Calculated properties

hexagonal CuS(0001) contact to orthorhombic AlInN2(010) [wurtzite (10-10)]
functional: r2SCAN+rVV10 with HSE06 band edges
remark: this method failed a lab check: a barrier's change between two metals on one substrate
electron barrier: 1.08 eV
hole barrier: 1.44 eV

ScNi on InGaP2(001)
functional: r2SCAN with HSE06 band edges
remark: this method failed its lab check
electron barrier: 0.54 eV

1L-BiOI contacted by Mg(0001)
functional: r2SCAN+rVV10 with HSE06 band edges
remark: this method failed a lab check: a barrier's change between two contacts, against spectra
electron barrier: -0.647 eV

tetragonal Fe2B(001) contact to 4H SiC(11-20)
functional: r2SCAN+rVV10 with HSE06 band edges
remark: this method failed a lab check: a barrier's change between two metals on one substrate
electron barrier: 1.27 eV

1L-BiOCl contacted by Cu(100)
functional: r2SCAN+rVV10 with HSE06 band edges
remark: this method failed a lab check: a barrier's change between two contacts, against spectra
electron barrier: -0.46 eV

1L-PbI2 contacted by Sn(100)
functional: r2SCAN+rVV10 with HSE06 band edges
remark: this method failed a lab check: a barrier's change between two contacts, against spectra
electron barrier: -0.183 eV

Ti0.9Ga0.1O1.95/GaN interface
functional: r2SCAN with hybrid band edges
remark: a learned potential made the glass; this method failed a lab check: barrier for electrons
electron barrier: 0.654 eV

Fd-3m HfMo2(110) on R3c BiAlO3(11-20)
functional: r2SCAN+rVV10 with HSE06 band edges
remark: this method failed a lab check: a barrier's change between two metals on one substrate
electron barrier: 0.51 eV

tetragonal NbP(001) contact to cubic SrTiO3(110)
functional: r2SCAN+rVV10 with HSE06 band edges
remark: this method failed a lab check: a barrier's change between two metals on one substrate
electron barrier: 0.15 eV

monolayer BiOI on Ni(111)
functional: r2SCAN+rVV10 with HSE06 band edges
remark: this method failed a lab check: a barrier's change between two contacts, against spectra
electron barrier: -0.659 eV

tetragonal YB4(100) contact to hexagonal CaAgAs(0001)
functional: r2SCAN+rVV10 with HSE06 band edges
remark: this method failed a lab check: a barrier's change between two metals on one substrate
electron barrier: -0.21 eV
hole barrier: 0.27 eV

cubic LaMg2(111) contact to 6H SiC(0001)B
functional: r2SCAN+rVV10 with HSE06 band edges
remark: this method failed a lab check: a barrier's change between two metals on one substrate
electron barrier: 2.04 eV
hole barrier: 0.88 eV

cubic TmMg(110) contact to trigonal BaMg2Bi2(0001)
functional: r2SCAN+rVV10 with HSE06 band edges
remark: this method failed a lab check: a barrier's change between two metals on one substrate; 4f levels left out
electron barrier: 0.14 eV
hole barrier: 0.35 eV

tetragonal ZrSiS(001) contact to cubic PbS(110)
functional: r2SCAN+rVV10 with HSE06 band edges
remark: this method failed a lab check: a barrier's change between two metals on one substrate
electron barrier: 0.25 eV
hole barrier: 0.05 eV

Sr on InAlAs2(110)
functional: r2SCAN with HSE06 band edges
remark: this method failed a lab check: a barrier's change between two contacts on one III–V crystal; this method failed a lab check: a barrier's change between two nitrides or other such compounds on Si or Ge
electron barrier: 0.18 eV
hole barrier: 1.18 eV

AuSn on AlGaSb2(001)
functional: r2SCAN with HSE06 band edges
remark: this method failed its lab check
electron barrier: 0.62 eV
hole barrier: 0.23 eV